First-principles data

As substituting for Si at the coincidence interface of C54 TiSi2(001) with Ti-terminated TiN(111), substituting on the most open Si site, one solute atom per 1.38 nm², matched at 7:19 surface cells, rotated by 4.2°, TiN strained by -3.1% and -3.6%, with a the shortest axis and c the longest by r2SCAN meta-GGA (remark: not checked against measurements; an idealized interface, with no sites tried inside the TiN; may not be fully relaxed; the host has moments that may be an artifact; the interface was relaxed in a higher electronic state) -> segregation energy from a substitutional site in bulk TiSi2 (negative if bound) -0.18 eV
a single Rh adatom at a close-packed step of W(110) by DFT (PBEsol) -> energy at the step's foot relative to the terrace -0.188 eV
amorphous SiO2 with 4.1×10¹⁴ OH/cm², reaction O-H* + RuO4 → O-RuO3(OH)* at a full inhibitor layer of butyltrihydroxysilane (bound by Si(nBu)(OH)3 + H* → SiC4H11O2* + H2O; 2.8 per nm²), surface cell area 1.45 nm² by HSE06-D3(BJ)//r²SCAN+rVV10 (remark: not checked against measurements; one patch of a glass that a learned potential made; the slab has a lower form) -> transition-state energy (relative to the separated reactants) 1.21 eV, activation barrier (from the adsorbed state) 1.70 eV, shift of the transition-state energy by the inhibitor (inhibited less uninhibited surface, each at its best site) 0.41 eV, reaction energy (from the separated reactants to the adsorbed products) 1.02 eV
hydroxylated m-ZrO2(-111) with 4.5 × 10¹⁴ bridging OH/cm², MoCl5 adsorbed on a full inhibitor layer of (dimethylamino)trimethylsilane (bound by SiMe3(NMe2) + H* → SiC3H9* + C2H7N; 3.0 per nm²), 1.33 nm² surface unit cell, gas-phase pressure of 10 Pa by transition-state theory on rev-vdW-DF2//r²SCAN+rVV10 (remark: not checked against measurements; with estimated vibrations) -> log10 of the equilibrium fractional coverage by the intact molecule, ignoring reactions (400 °C) -10.7
gas-phase dissociation MoMe(CO)3⁺ → Mo(CO)3 + CH3⁺ by ωB97M-V//ωB97X-D3(BJ) (remark: not checked against measurements) -> dissociation energy at 0 K 4.37 eV
InGaZnO4 (amorphous, low density, 5.53 g/cm³), In atom (bonded to 5 O; to 6 O without the defect; 2.58 Å from the defect) at an O vacancy holding one H (charge -1; as H on metal; the missing O was bonded to 3 In and 1 Ga; nearest metals Ga at 1.9 Å, In at 2.6 Å, In at 2.7 Å, In at 3.1 Å and Ga at 3.2 Å) by r2SCAN meta-GGA (remark: not checked against measurements; a learned potential made the glass; metals trap two of the electrons, and in HSE06 such forms are almost never as stable as charge +1; includes a lasting rearrangement of the glass; without the cell's charged background, about 0.2 eV higher per unit of positive charge; with the core hole its sign may differ) -> initial-state In 1s binding-energy shift (relative to its element's mean in the defect-free film) 0.11 eV, initial-state In 1s binding-energy shift (relative to the same atom without the defect) 0.08 eV
removal of one fluorine atom from an isolated SiF(NH2) molecule to leave Si(NH2) by CCSD(T)//ωB97X-D3(BJ) (remark: not checked against measurements) -> bond dissociation energy at 0 K 6.33 eV
4H-SiC (11-20) surface with the remaining sites H-covered, reaction NH3(g) → NH2* + H* (dissociative adsorption; NH2 goes to the Si atom and H to the C atom) at two bonded surface atoms (bare Si and bare C), 1.07 nm² supercell by RPBE//r²SCAN+rVV10 (remark: not checked against measurements) -> adsorption energy before reaction (negative if bound) -0.81 eV, reaction energy (from the separated reactants to the product) -2.65 eV
GaAl7N8 [Cm, No. 8], point defect Mg_Ga, alloy with ordered site occupancies by HSE06 hybrid DFT (remark: not checked against measurements) -> emission width at 300 K (electron capture at charge 0) 0.56 eV
Pd5TlP [P4/mmm], r2SCAN structure by PBEsol + Boltzmann transport with a constant mean free path (remark: the same calculation in r2SCAN missed its lab check; the mean Hall coefficient's sign depends on the scattering that is assumed) -> ordinary weak-field Hall coefficient at 295 K (negative if electron-like) (field along a) -3.42 ×10⁻¹⁰ m³/C, ordinary weak-field Hall coefficient at 295 K (negative if electron-like) (field along c) 6.35 ×10⁻¹⁰ m³/C, ordinary weak-field Hall coefficient at 295 K (negative if electron-like) (averaged over directions) -0.162 ×10⁻¹⁰ m³/C
clean Ru(0001) surface, reaction RuO4 → RuO3* + O* at a full inhibitor layer of butanal (bound by butanal → C4H7O* + ½ H2; 3.8 per nm²), 1.57 nm² surface unit cell, gas-phase pressure of 10 Pa by transition-state theory on rev-vdW-DF2//r²SCAN+rVV10 (remark: not checked against measurements; from a constrained structure, not a true saddle; the adsorbed precursor is ionized, so this holds only at about one per cell; the inhibitors move aside, over an unknown barrier; the rate leaves out the wait in a deeper state, so may be far too fast; the top may be a constrained point on the way into the layer; with estimated vibrations) -> Arrhenius activation energy of the reaction from the adsorbed state (250 °C) 0.70 eV, log10 of the rate constant of the reaction from the adsorbed state in s⁻¹ (250 °C) 5.3
2H-molybdenum diselenide [P63/mmc, No. 194], point defect Al_Mo by HSE06 hybrid DFT (remark: not checked against measurements) -> zero phonon line (electron capture at charge 0) 0.89 eV, relaxation energy (electron capture at charge 0) 0.03 eV, emission peak if radiative (electron capture at charge 0) 0.87 eV, emission width at 300 K (electron capture at charge 0) 0.09 eV
the gas-phase reaction In(NMe2)2(OiPr) → In(NMe2)(OiPr) + NMe2 by CCSD(T)//PBE0-D3(BJ) (remark: not checked against measurements) -> bond dissociation enthalpy at 298 K 231.8 kJ/mol
reaction Ir(C2H4)(g) + e⁻ → Ir⁻(g) + C2H4(g) by PBE0-D3(BJ)//ωB97X-D3(BJ) (remark: not checked against measurements) -> thermochemical threshold energy at 0 K 0.63 eV
gas-phase reaction WCl5(OH) → WCl5 + OH by ωB97M-V//PBE0-D3(BJ) (remark: not checked against measurements; spin-orbit coupling is treated only roughly) -> bond dissociation enthalpy at 298 K 260.3 kJ/mol, Gibbs energy of reaction at 298 K and 1 bar 215 kJ/mol, Gibbs energy of reaction at 500 K and 1 bar 185 kJ/mol, Gibbs energy of reaction at 700 K and 1 bar 156 kJ/mol
short-circuited W(110)/wurtzite AlN(0001)/W(110) capacitor, 6 cation monolayers, single-domain state, abrupt contacts to body-centred cubic W strained onto the film by PBEsol with a finer k-mesh on r²SCAN+rVV10 geometries (remark: the same calculation in HSE06 missed its lab check; the film is so thin that its interfaces distort its middle) -> electron barrier (interface that the polarization points away from) 1.70 eV, electron barrier (interface that the polarization points toward) 2.47 eV, hole barrier (interface that the polarization points away from) 2.55 eV, hole barrier (interface that the polarization points toward) 1.78 eV
gas-phase reaction (CH3)3CNH2 → CH3C(CH3)NH2 + CH3 by PBE0-D3(BJ) -> reaction enthalpy at 298 K 323.3 kJ/mol, reaction entropy at 298 K and 1 bar 180 J/(mol K)
rhombohedral lanthanum aluminate [R-3c, No. 167], point defect Mg_Al, lowest formation energy configuration for each q by DD-r²SCAN (remark: rough, as the host's stress is far from linear; the supercell may bias an open shell's anisotropy; not checked against measurements) -> lowest principal value of the elastic dipole (positive if it expands the crystal) (charge 0) 3.0 eV, middle principal value of the elastic dipole (positive if it expands the crystal) (charge 0) 12.9 eV, highest principal value of the elastic dipole (positive if it expands the crystal) (charge 0) 13.8 eV
complex of MoO2(CH3)F with Al(CH3)2F formed when MoO2F2 and Al(CH3)3 exchange ligands in the gas phase, singlet spin state by PW6B95-D3(BJ)//ωB97X-D3(BJ) (remark: not checked against measurements) -> enthalpy at 298 K relative to the separated reactants -190.9 kJ/mol
Cu in place of one Ni atom in the top plane of the ferromagnetic Ni(111) surface by r²SCAN+rVV10 on rescaled rev-vdW-DF2 geometries (remark: the same calculation in rev-vdW-DF2 missed its lab check on pure metals) -> substitution energy (Cu taken from solid Cu, Ni returned to ferromagnetic solid Ni) -0.01 eV, segregation energy (from the like site 4.0 Å deep, negative if this site is favored) -0.26 eV
electron ionization of gaseous NbF with loss of a neutral fluorine atom to leave Nb⁺ + 2e⁻ by CCSD(T)//ωB97X-D3(BJ) (remark: not checked against measurements; an atom's spin-orbit lowering may be too small) -> thermochemical threshold energy at 0 K 12.66 eV
reaction of [Ni(H2O)6]²⁺ with H2PO2⁻ in water to give [Ni(H2PO2)(H2O)5]⁺ and H2O, ligand, in any protonation state: hypophosphite by ωB97M-V/SMD//B3LYP-D4 with 12 explicit outer waters (remark: this method missed its lab check; the method's mean absolute error on like measurements is 1.8 log units) -> log10 of the binding constant at 25 °C 2.7, standard Gibbs energy of reaction at 25 °C -15.3 kJ/mol
amorphous Ga-Zn oxide (Ga:Zn = 1:2), Ga atom (neighbours O at 1.85, 1.86, 1.86 and 1.90 Å; nearest metal Ga at 2.93 Å; 2.84 Å from the defect) at interstitial H (charge +1; as a hydroxyl; nearest metals Zn at 2.5 Å, Zn at 2.7 Å, Zn at 2.8 Å, Ga at 2.8 Å and Ga at 3.1 Å) by LAK on r²SCAN geometries (remark: such values missed their lab check; a learned potential made the glass; includes a lasting rearrangement of the glass) -> quadrupole coupling C_Q of ⁷¹Ga -9.7 MHz, field-gradient asymmetry η 0.82
beta-Si3N4 [P63/m], Er on Si's site, charge -1, no free-carrier scattering, 1e20 defects/cm³, averaged over directions by PBEsol (partly with r²SCAN force constants) + T-matrix and Boltzmann transport (remark: the same calculation in r2SCAN missed its lab check on dopants that give free carriers; the defect's scattering is probably a little low; this method makes the pure crystal's conductivity far too high) -> added thermal resistivity at 300 K 18 m K/kW
Zr5Sn3 [P63/mcm, No. 193], relaxed using the r2SCAN functional by LAK -> ballistic conductance per area (across the (0001) plane) 0.307 ×10¹⁵ S/m², ballistic conductance per area (across the (10-10) plane) 0.206 ×10¹⁵ S/m², ballistic conductance per area (across the (11-20) plane) 0.209 ×10¹⁵ S/m², ballistic conductance per area (across the (10-11) plane) 0.280 ×10¹⁵ S/m²
iridium (Ir) by RPBE (remark: not checked against measurements) -> squared Drude plasma energy 106 eV²
gaseous PHMe2, name: dimethylphosphine by binary-encounter-Bethe (BEB) theory on Hartree-Fock orbitals with an ωB97M-V threshold (remark: not checked against measurements) -> total electron-impact ionization cross section at 70 eV 9.94 Å², total electron-impact ionization cross section at 100 eV 9.47 Å², total electron-impact ionization cross section at 200 eV 7.26 Å², total electron-impact ionization cross section at 500 eV 4.14 Å², total electron-impact ionization cross section at 1000 eV 2.48 Å²
H at an interstitial site in amorphous In-Ga oxide (In:Ga = 1:2 at. ratio), structure 8, 180 atoms per cell by HSE06 + transition-state theory with r²SCAN prefactors (remark: a learned potential made the glass; the activation energy is too high, to judge by measurements) -> activation energy of the defect's diffusivity (charge +1, 100 to 400 °C) 1.68 eV, log10 of the diffusivity's Arrhenius prefactor in cm²/s (charge +1, 100 to 400 °C) -0.8
unimolecular decomposition of the isolated, weakly bound SnF4(AsH3)⁻ complex to SnF4⁻ and AsH3 by ωB97M-V//ωB97X-D3(BJ) (remark: not checked against measurements) -> dissociation energy at 0 K 0.18 eV
RuAl [Pm-3m], Pd on Ru's site by DFT (PBEsol) (remark: not checked against measurements) -> formation energy relative to that of Pd's most stable site (extreme Ru-rich limit, where a native defect costs no energy) 0.00 eV, formation energy relative to that of Pd's most stable site (extreme Al-rich limit, where a native defect costs no energy) 0.00 eV, formation energy relative to that of Pd's most stable site (chemical potentials midway between their two extremes) 0.00 eV
rutile TiO2 with 1 Ti replaced by Ga and 1 by Ta in a supercell of 8 formula units, lowest-energy arrangement identified, zero stress, space group Cm (No. 8) by r²SCAN+rVV10 (remark: not checked against measurements) -> share of O in the valence band edge 0.98, share of Ti in the conduction band edge 0.87, share of O in the conduction band edge 0.07, share of Ta in the conduction band edge 0.05
hydrogen–tantalum neutral-atom pair in isolation, lowest electronic state found, relative to the separated-atom limit by scalar-relativistic PBE0 (remark: not checked against measurements) -> interaction energy (0.3 Å apart) 492.3 eV, interaction energy (0.35 Å apart) 337.2 eV, interaction energy (0.4 Å apart) 239.3 eV